Within RPBE, ruthenium (Ru) in P6₃/mmc, hexagonal (remark: not checked against measurements) is found to have a ruthenium vacancy-interstitial pair formation energy, defects far apart of 10.29 eV.